Simulation summary

- structurally rearranged, initially clean (001) face of monoclinic ZrO$_2$ with 2.8 oxygen atoms per square nanometer each replaced by 2 Cl, removal of one surface atom as ZrCl4(g), 1.07 nm² surface cell: rev-vdW-DF2//r2SCAN+rVV10 (remark: not checked against measurements; a rebuilt layer, which a real surface needn't reach; an upper bound) removal energy (at the easiest site found, with any ligands taken from the surface) 3.93 eV
- Cl adsorbed on clean diamond C(100)-2×1 with unbuckled dimers, 19.8 atoms/nm², removal of one surface atom as CCl2(g), 1.01 nm² surface cell: r2SCAN+rVV10 (remark: not checked against measurements; a rebuilt layer, which a real surface needn't reach; an upper bound; r2SCAN+rVV10's magnetism here may be an artefact) removal energy (at the easiest site found, with any ligands taken from the surface) 4.58 eV